First-principles data

1. monoclinic CdSnSbP [Cc], C-for-P substitution: r2SCAN+rVV10 with HSE06 band edges transition level above valence band (0/-1) 0.02 eV, transition level below conduction band (0/-1) 0.57 eV
2. Ti2SnO6 [P-31m], Al on Ti's site, in the growth that favours it most: r2SCAN with HSE06 band edges (remark: further charges may be stable) formation energy with Fermi level at valence band top (charge 0) 1.51 eV, formation energy with Fermi level at valence band top (charge -1) 2.36 eV